When a Ga atom (with a share of the trapped electrons; neighbours O at 1.85, 1.86 and 1.93 Å; nearest metal Zn at 2.50 Å; 2.21 Å from the defect) at interstitial H (charge -1; as a hydroxyl; nearest metals Ga at 2.2 Å, Zn at 2.3 Å, Ga at 2.7 Å, Ga at 2.7 Å and In at 3.0 Å) in am-InGaZnO4 is calculated with HSE06 ΔSCF on r2SCAN geometries (remark: not checked against measurements; a learned potential made the glass; metals trap two of the electrons, and in HSE06 such forms are almost never as stable as charge +1; without the cell's charged background, about 0.2 eV higher per unit of positive charge), the ΔBE(Ga 2p) relative to the Ga mean in the defect-free film is -0.38 eV.